transition-state theory on r2SCAN+rVV10 (no better than guessing on published processes) gives the initial uptake of bis(ethylcyclopentadienyl)ruthenium after the inhibitor 1,2-ethanedithiol (100 Pa; a layer with a one-molecule gap in each cell wherever it stays) on bare Ru(0001) vs. methylated a-SiO2 as a SiOCH model (2.8 nm⁻² Si-CH3, 1.4 nm⁻² OH) (precursor pressure at the surface 10 Pa) (remark: this method missed its lab check on sticking probabilities; first steps on ideal surfaces, not a film's selectivity; one patch of a glass that a learned potential made; the limits are for a further step that takes 1 s or no time; the slab may have a lower form; this approach missed its lab check on selectivity; uptake on Ru(0001) may be too high; uptake on SiOCH may be too high) a lower limit of the common logarithm of the Ru(0001)-to-SiOCH uptake-rate ratio at 150 °C of 18.8 and an upper limit of the log10 uptake-rate ratio Ru(0001)/SiOCH at 150 °C of 22.8.